{"compound": "SrZn4O5", "space_group": "P3m1", "method": "DD-RSH-CAM with spin-orbit coupling", "calculated band gap [eV]": 2.80}
{"compound": "SrCo12O19", "space_group": "No. 194", "method": "r2SCAN", "calculated band gap [eV]": 0.15}